Calculated properties

We ran r2SCAN+U on orthorhombic CoSr2O4 in Cmmm, #65 and found that its density is 5.42 g/cm³.
We ran r2SCAN+U on triclinic Cr2Al3Na5O10 in P-1, #2 and found that its density is 3.93 g/cm³ and its energy above competing phases is 19 meV/atom.